{"formula": "a-InGaZnO4 (cooling rate 3 K/ps)", "case": "O atom (bonded to 2 In and 2 Ga; 3.28 Å from the defect) at an O vacancy (charge 0; the missing O was bonded to 1 In, 1 Ga and 1 Zn; nearest metals Ga at 1.5 Å, Zn at 1.8 Å, In at 1.8 Å, In at 3.4 Å and Zn at 3.4 Å)", "xc": "HSE06 on r²SCAN geometries", "remark": "such values missed their lab check; a learned potential made the glass; the sign means little, as η is near 1", "¹⁷O quadrupolar coupling constant C_Q [MHz]": -3.90}